{"formula": "Al6PAs5", "sg": "C2", "case": "(100) surface, 17.9 Å film", "xc": "r2SCAN", "electron affinity [eV]": 4.32}
{"formula": "yttrium silver sulfide YAgS2", "sg": "C2/m", "case": "(100) face, film thickness 13.0 Å", "xc": "r2SCAN", "electron affinity [eV]": 2.74}
{"formula": "indium tin iodide InSnI3", "sg": "C2/m", "case": "(110) face, film thickness 8.6 Å", "xc": "LDA", "electron affinity [eV]": 3.73}
{"formula": "Sn3Se3S", "case": "Sn_Se⁰ (2-fold site) in a sheet, 28 atoms per supercell", "xc": "r2SCAN", "remark": "doubtful", "electron affinity [eV]": 4.35}
{"formula": "Sb2STe2", "sg": "Pm", "case": "free-standing 2D crystal, thickness of 2 layers", "xc": "r2SCAN+rVV10", "remark": "doubtful", "electron affinity [eV]": 4.77}
{"formula": "zirconium tin sulfide ZrSnS4", "sg": "Pmn2_1", "case": "free-standing 2D crystal, 1-layer", "xc": "LDA", "electron affinity [eV]": 6.54}
{"formula": "hafnium zirconium titanium sulfide HfZr2TiS8", "sg": "Pm", "case": "free-standing 2D crystal, thickness of 2 layers", "xc": "r2SCAN+rVV10", "electron affinity [eV]": 5.62}
{"formula": "magnesium cadmium zinc telluride MgCdZn3Te5", "sg": "Cm", "case": "(010) face, film thickness 4.4 Å", "xc": "PBEsol", "electron affinity [eV]": 3.10}
{"formula": "AgSeO3", "sg": "P-1", "case": "free-standing 2D crystal, 1-layer", "xc": "rev-vdW-DF2", "electron affinity [eV]": 6.18}
{"formula": "CsCNSe", "sg": "Pnma", "case": "(010) face, film thickness 15.9 Å", "xc": "EV93", "electron affinity [eV]": 1.27}
{"formula": "HgBa2AsSb", "sg": "P2_1/m", "case": "(010) face, film thickness 14.1 Å", "xc": "PBEsol", "electron affinity [eV]": 3.10}
{"formula": "Bi2SbGaTe6", "sg": "Pm", "case": "free-standing 2D crystal, thickness of 2 layers", "xc": "r2SCAN+rVV10+SOC", "remark": "doubtful", "electron affinity [eV]": 4.95}
{"formula": "CoAsTe", "sg": "P213", "case": "(001) surface, 5.9 Å film", "xc": "r2SCAN", "electron affinity [eV]": 4.58}
{"formula": "mercury zinc telluride Hg2ZnTe3", "sg": "P3m1", "case": "(11-20) face, film thickness 6.7 Å", "xc": "HSE06", "electron affinity [eV]": 3.77}
{"formula": "cesium ozonide (CsO3)", "sg": "P2_1/c", "case": "(100) face, film thickness 11.6 Å", "xc": "LDA", "electron affinity [eV]": 3.80}
{"formula": "MgSbSe2Br", "case": "(110) thin film, approximately 11 Å thick, indexed in the unit cell of the ordered structure", "xc": "HSE06", "electron affinity [eV]": 3.93}